alpha-gallium mononitride, manganese–nitrogen complex (Mn_Ga–N_i), charge 0, spin 5/2, about C1 symmetry, nucleus: Mn with 5 N at 1.89 to 2.07 Å, part of the defect and with the most spin | PBEsol on HSE06 geometries (remark: not checked against measurements; a state with opposed spins is lower; not HSE06's ground state; the sign means little, as η is near 1) | nuclear quadrupole coupling constant of ⁵⁵Mn -29.2 MHz
zinc-blende Si0.5Ge0.5 in F-43m, cubic, manganese substituting for silicon (Mn_Si), an ordered alloy, charge +1, spin 1, about Td symmetry, nucleus: Mn with 4 Ge at 2.51 Å, part of the defect and with the most spin | DD-PBE0 on HSE06 geometries (remark: not checked against measurements; may be spin-contaminated) | nuclear quadrupole coupling constant of ⁵⁵Mn 0.00 MHz